{"formula": "Mn₆N", "sg": "C2/m, No. 12", "case": "neutral antisite Mn on the N sublattice (MnN), 28-atom cell", "xc": "SOGGA", "density of states within about 0.4 eV of the Fermi energy [states/eV per atom]": 1.156}
{"formula": "CaFeO2Br", "sg": "C2/m", "xc": "HSE06", "net magnetic moment μ [μ_B/atom]": 1.0}
{"formula": "Hf2Ta3Nb3C8", "sg": "C2/m", "case": "Ti substituting for Hf, 1 in 4", "xc": "HSE06", "density of states within about 0.4 eV of the Fermi energy [states/eV per atom]": 0.260}
{"formula": "Nb₃TiC₂Ge₂", "sg": "P3m1, No. 156", "case": "(112̄0) face, 6.3 Å film", "xc": "HSE12s", "computed bandgap energy [eV]": 0.0}
{"formula": "La2Ru3Fe", "sg": "R-3m", "case": "Ca substituting for La, 1 in 8", "xc": "PBEsol", "lattice constant a [angstrom]": 5.426, "lattice parameter c [angstrom]": 12.51, "mean distance between the dopant and its 16 nearest neighbours [angstrom]": 3.116, "lattice volume change on a per-atom basis [%]": -0.586}
{"formula": "Cr₃AgO₈", "sg": "P1̄, No. 2", "case": "neutral missing Cr atom (VCr) (6-fold site), 36-atom cell", "xc": "r2SCAN", "net μ_spin per cell [μ_B]": 3, "largest local magnetic moment (spin contribution) [μ_B]": 2.108}
{"formula": "TiMoGe₄", "sg": "F222, No. 22", "case": "(110) face, 8.5 Å film", "xc": "r2SCAN", "ionization potential (IP) [eV]": 4.3}
{"formula": "Sc3Zn4Si2", "sg": "P-62m", "case": "(10-10) surface, 11.1 Å film", "xc": "PET-OMat-S (machine-learned potential)", "specific surface energy [J/m2]": 1.5}
{"formula": "LaMn₄Se₈", "sg": "R3̄m, No. 166", "xc": "PBEsol+DMFT", "long-time d-shell moment in the paramagnet (maximum over sites) [μ_B]": 3.140, "largest instantaneous d-shell magnetic moment [μ_B]": 3.394}
{"formula": "CsY₂TlSe₄", "sg": "P6̄m2, No. 187", "case": "(112̄0) face, 8.3 Å film", "xc": "PBEsol", "electron affinity (EA) [eV]": 2.5}
{"formula": "CdCl2-type NiO₂", "case": "2D sheet, 4 layers", "xc": "LDA", "ionization potential (IP) [eV]": 8.2}
{"formula": "CaPdNiP2", "case": "(100) film, about 8 Å thick, with Ba for the outermost Ca", "xc": "HSE06", "density of states within about 0.2 eV of the Fermi energy [states/eV per atom]": 0.285}
{"formula": "Na₂CrO₄", "sg": "I4̄2m, No. 121", "case": "neutral missing Na atom (VNa), 28-atom cell, from the pure elements", "xc": "PBEsol", "formation energy [eV]": 4.9}
{"formula": "Hf₃Ti₃GeSi₂", "sg": "P6̄2m, No. 189", "xc": "HSE06", "remark": "doubtful: it includes the strain energy of another functional's geometry", "ΔHf [eV/atom]": -0.8}
{"formula": "AlInGa10P8As4", "sg": "Cm", "xc": "PBEsol", "hole conductivity effective mass (directional harmonic mean) [m_0]": 0.169, "mixing energy relative to InGa₅P₄As₂ and AlGa₅P₄As₂ in the P3m1 structure [meV per atom]": -1.740}
{"formula": "Ti₆Si₂CN₂", "sg": "C2, No. 5", "xc": "r2SCAN", "average distance between C and its 6 nearest neighbours [angstrom]": 2.238, "average distance between Si and its 6 nearest neighbours [angstrom]": 2.439}
{"formula": "Ru2CoNi2Al5", "sg": "P4/mmm", "xc": "HSE06", "net magnetic moment μ [μ_B/atom]": 0.1}
{"formula": "YPd₅Sn", "sg": "P4/mmm, No. 123", "case": "neutral antisite Pd on the Sn sublattice (PdSn), 28-atom cell", "xc": "r2SCAN", "average outward relaxation of the first-neighbor shell around the defect [angstrom]": -0.001, "maximum atomic displacement in the host lattice [angstrom]": 0.010}
{"formula": "wurtzite AlAs", "sg": "P63mc", "case": "(11-20) surface, 18.0 Å film", "xc": "r2SCAN", "computed minimum direct band gap [eV]": 1.998, "experimental value": "bulk AlAs (zincblende, F-43m): smallest direct gap = 2.95 eV (300 K)"}
{"formula": "BaPtZn", "sg": "P6̄m2, No. 187", "case": "(112̄0) face, 8.8 Å film", "xc": "r2SCAN+SOC", "work function φ [eV]": 2.8}
{"formula": "HfZr7S4", "sg": "C2/m", "case": "close pair", "xc": "LDA", "remark": "doubtful: it includes the strain energy of another functional's geometry", "E_int of the pair (< 0 for attraction) [eV]": -0.010}
{"formula": "Ta₄Nb₃W₃", "sg": "Amm2, No. 38", "xc": "r2SCAN", "density of states within about 0.4 eV of the Fermi energy [states/eV per atom]": 0.967}
{"formula": "ordered BaS₀.₂₅Se₀.₇₅", "sg": "Pmmm, No. 47", "case": "Br-on-S substitution (BrS), 1 in 4", "xc": "DD-r2SCANH", "computed largest energy gap near the Fermi level [eV]": 2.783, "net μ_spin per cell [μ_B]": 1, "largest local magnetic moment (spin contribution) [μ_B]": 0.007}
{"formula": "Ta2Nb2CN3", "sg": "P-3m1", "case": "(11-20) surface, 6.1 Å film", "xc": "optB88-vdW", "remark": "doubtful: it includes the strain energy of another functional's geometry", "specific surface energy [J/m2]": 2.8}